Crystal; Symmetry; experiment; Functional; Result
B2CS; I-42d; -; DFT (r2SCAN); theoretical smallest direct gap 1.63 eV
Tl2SnS3; C2/m; band gap 1.44 eV (monoclinic); r²SCAN+rVV10; "theoretical smallest direct gap 1.11 eV; theoretical SOC-corrected band gap 0.84 eV"
Ta3SBr7; Cm; -; r²SCAN+rVV10; "theoretical smallest direct gap 1.01 eV; theoretical SOC-corrected band gap 1.00 eV"
Ag5(PO4)Te; P4/nmm; -; DFT (r2SCAN); "theoretical smallest direct gap 1.08 eV; theoretical SOC-corrected band gap 0.72 eV"